DFT results

3C-SiC [F-43m, no. 216], Zr replacing C, q = 0, Zr displaced into an interstitial–vacancy-like geometry, n_def = 1 × 10²⁰ cm⁻³, T = 300 K, BTE-RTA by PBEsol (partly with r²SCAN force constants) + T-matrix and Boltzmann transport (remark: the same calculation in r2SCAN missed its lab check; may not be converged in the phonon mesh; from a small supercell, whose images affect the defect strongly) → phonon frequency (below which 50% of the heat is carried) 1.8 THz, phonon mean free path (below which 50% of the heat is carried) 1500 nm
rock-salt MgO, V_O, +2 charge state, 1 × 10²⁰ defects per cm³, at 300 K within the relaxation time approximation, excluding scattering by free carriers by r²SCAN + T-matrix and Boltzmann transport (remark: this method missed its lab check on dopants that give free carriers; the defect's scattering is probably a little low; a lower structure may have been missed; this charge state may not be the stable one) → phonon frequency (below which 50% of the heat is carried) 5.6 THz, phonon mean free path (below which 50% of the heat is carried) 33 nm
sapphire (Al2O3), Fe in an interstitial position, +2 charge state, 1 × 10²⁰ defects per cm³, at 300 K within the relaxation time approximation, excluding scattering by free carriers by PBEsol (partly with r²SCAN force constants) + T-matrix and Boltzmann transport (remark: the same calculation in r2SCAN missed its lab check on dopants that give free carriers; the defect's scattering is probably a little low) → phonon frequency (below which 50% of the heat is carried) 4.0 THz, phonon mean free path (below which 50% of the heat is carried) 58 nm
beta-Ga2O3 [C2/m], C on Ga's site, tetrahedral Ga site, charge +1, C relaxed off the site, no free-carrier scattering, 1e20 defects/cm³, 300 K, relaxation-time approximation by r²SCAN + T-matrix and Boltzmann transport (remark: this method missed its lab check on dopants that give free carriers; the defect's scattering is probably a little low) → phonon frequency (below which 50% of the heat is carried) 2.0 THz, phonon mean free path (below which 50% of the heat is carried) 84 nm
cubic diamond (C), H in an interstitial position, -1 charge state, 1 × 10²⁰ defects per cm³, at 300 K within the relaxation time approximation, excluding scattering by free carriers by r²SCAN + T-matrix and Boltzmann transport (remark: this method missed its lab check on dopants that give free carriers) → phonon frequency (below which 50% of the heat is carried) 8.1 THz, phonon mean free path (below which 50% of the heat is carried) 840 nm
zinc-blende InP [F-43m], N on P's site, neutral, 1e20 defects/cm³, 300 K, relaxation-time approximation by r²SCAN + T-matrix and Boltzmann transport (remark: this method missed its lab check) → phonon frequency (below which 50% of the heat is carried) 1.3 THz, phonon mean free path (below which 50% of the heat is carried) 590 nm
cubic BAs [F-43m], vacancy on B's site, charge -3, no free-carrier scattering, 1e20 defects/cm³, 300 K, relaxation-time approximation by PBEsol (partly with r²SCAN force constants) + T-matrix and Boltzmann transport (remark: the same calculation in r2SCAN missed its lab check on dopants that give free carriers; from a small supercell, whose images affect the defect strongly; a lower structure may have been missed; this charge state may not be the stable one) → phonon frequency (below which 50% of the heat is carried) 1.7 THz, phonon mean free path (below which 50% of the heat is carried) 750 nm